DFT results

crystal & symmetry & functional & remark & Cr-site bond length averaged over the 6 nearest neighbours [Å] \\
\hline
CoCrTe$_4$ & No. 14 & DFT (PBEsol) & doubtful & 2.628 \\
WCrO$_6$ & No. 4 & DFT (PBEsol) & - & 1.896 \\
Hf$_2$Ta$_3$CrC$_6$ & No. 8 & DFT (PBE) & - & 2.226 \\
ZrCrO$_5$ & No. 6 & DFT (PBEsol) & - & 1.855 \\